DFT results

underdense amorphous InGaZnO4 of density 4.75 g/cm³, O atom (neighbours Ga at 1.83 Å (which has 4 O), Zn at 1.98 Å (4 O), In at 2.18 Å (3 O); 3.72 Å from the defect) at an O vacancy (charge 0; the missing O was bonded to 3 In; nearest metals In at 1.9 Å, In at 2.0 Å, In at 3.0 Å, Zn at 3.3 Å and In at 3.6 Å)
functional: HSE06 on r²SCAN geometries
remark: such values missed their lab check; a learned potential made the glass
quadrupole coupling C_Q of ¹⁷O: 5.70 MHz
field-gradient asymmetry η: 0.40